Within ωB97M-V//ωB97X-D3(BJ), the gas-phase protolysis Mo(CH3O)Cl4 + CH3OH → Mo(CH3O)2Cl3 + HCl is found to have a Eckart tunneling factor at the highest transition state (100 °C) of 1, a Eckart tunneling factor at the highest transition state (200 °C) of 1, a Eckart tunneling factor at the highest transition state (300 °C) of 1 and a Eckart tunneling factor at the highest transition state (400 °C) of 1. Within ωB97M-V//ωB97X-D3(BJ), the gas-phase ligand exchange SiF2(CH3)2 + Al(CH3)3 → SiF(CH3)3 + Al(CH3)2F is found to have a Eckart tunneling factor at the highest transition state (100 °C) of 1, a Eckart tunneling factor at the highest transition state (200 °C) of 1, a Eckart tunneling factor at the highest transition state (300 °C) of 1 and a Eckart tunneling factor at the highest transition state (400 °C) of 1. Within ωB97M-V//ωB97X-D3(BJ), the vapor-phase oxidative addition (OA) step IrH(PF3)3 + CH3OH → IrH2(CH3O)(PF3)3 is found to have a Eckart tunneling factor at the highest transition state (100 °C, singlet path) of 1, a Eckart tunneling factor at the highest transition state (200 °C, singlet path) of 1, a Eckart tunneling factor at the highest transition state (300 °C, singlet path) of 1 and a Eckart tunneling factor at the highest transition state (400 °C, singlet path) of 1. Within ωB97M-V//ωB97X-D3(BJ), the gas-phase reaction MoCp2 + B(OH)(OSiH3)2 → MoH(OB(OSiH3)2)Cp2 (second reactant: a molecular model of boron's hydroxyl; surface modeled: silica) is found to have a Eckart tunneling factor at the highest transition state (100 °C, singlet path) of 3.7, a Eckart tunneling factor at the highest transition state (200 °C, singlet path) of 2.2, a Eckart tunneling factor at the highest transition state (300 °C, singlet path) of 1.7 and a Eckart tunneling factor at the highest transition state (400 °C, singlet path) of 1.4. Within ωB97M-V//ωB97X-D3(BJ), the gas-phase ligand exchange TaCp(CO)4 + AlH3 → TaH(CO)4 + AlH2Cp is found to have a Eckart tunneling factor at the highest transition state (100 °C) of 1, a Eckart tunneling factor at the highest transition state (200 °C) of 1, a Eckart tunneling factor at the highest transition state (300 °C) of 1 and a Eckart tunneling factor at the highest transition state (400 °C) of 1. the Al(CH2)(CH3)2 + CHF3 abstraction channel of the gas-phase Al(CH3)3 + CF3 reaction was studied in ωB97M-V//ωB97X-D3(BJ), where its Eckart tunneling factor at the highest transition state (100 °C) equals 4.9, its Eckart tunneling factor at the highest transition state (200 °C) equals 2.7, its Eckart tunneling factor at the highest transition state (300 °C) equals 2 and its Eckart tunneling factor at the highest transition state (400 °C) equals 1.6. Within ωB97M-V//ωB97X-D3(BJ), the gas-phase protolysis Nb((CH3)3CN)(N(CH3)2)3 + N2H4 → Nb((CH3)3CN)(N(CH3)2)2(NH2NH) + HN(CH3)2 is found to have a Eckart tunneling factor at the highest transition state (100 °C) of 2, a Eckart tunneling factor at the highest transition state (200 °C) of 1.6, a Eckart tunneling factor at the highest transition state (300 °C) of 1.4 and a Eckart tunneling factor at the highest transition state (400 °C) of 1.3. Within ωB97M-V//ωB97X-D3(BJ), the gas-phase ligand exchange NiCp(NO) + AlCl3 → NiCl(NO) + AlCpCl2 (remark: spin-contaminated) is found to have a Eckart tunneling factor at the highest transition state (100 °C) of 1, a Eckart tunneling factor at the highest transition state (200 °C) of 1, a Eckart tunneling factor at the highest transition state (300 °C) of 1 and a Eckart tunneling factor at the highest transition state (400 °C) of 1. the gas-phase oxidative addition Ru(cymene) + HF → RuH(cymene)F (cymene: p-cymene) was studied in ωB97M-V//ωB97X-D3(BJ) (ωB97X-V for some structures), where its Eckart tunneling factor at the highest transition state (100 °C, triplet path) equals 2, its Eckart tunneling factor at the highest transition state (200 °C, triplet path) equals 1.5, its Eckart tunneling factor at the highest transition state (300 °C, triplet path) equals 1.3 and its Eckart tunneling factor at the highest transition state (400 °C, triplet path) equals 1.2. the Ti(CH3)Cl2 + SiH3Cl abstraction channel of the gas-phase Ti(CH3)Cl3 + SiH3 reaction was studied in ωB97M-V//ωB97X-D3(BJ), where its Eckart tunneling factor at the highest transition state (100 °C) equals 1, its Eckart tunneling factor at the highest transition state (200 °C) equals 1, its Eckart tunneling factor at the highest transition state (300 °C) equals 1 and its Eckart tunneling factor at the highest transition state (400 °C) equals 1. Within ωB97M-V//ωB97X-D3(BJ), the gas-phase abstraction reaction (EtCp)Rh(CO)2 + NH2 → Rh(cyclo[C(CH2CH2)CHCHCHCH])(CO)2 + NH3 is found to have a Eckart tunneling factor at the highest transition state (100 °C) of 10, a Eckart tunneling factor at the highest transition state (200 °C) of 4.1, a Eckart tunneling factor at the highest transition state (300 °C) of 2.6 and a Eckart tunneling factor at the highest transition state (400 °C) of 2. the formation of RuH2(O)(PF3)3 and N2 from RuH2(PF3)3 and N2O by gas-phase O-atom transfer was studied in ωB97M-V//ωB97X-D3(BJ), where its Eckart tunneling factor at the highest transition state (100 °C, singlet path) equals 1.4, its Eckart tunneling factor at the highest transition state (200 °C, singlet path) equals 1.3, its Eckart tunneling factor at the highest transition state (300 °C, singlet path) equals 1.2 and its Eckart tunneling factor at the highest transition state (400 °C, singlet path) equals 1.1.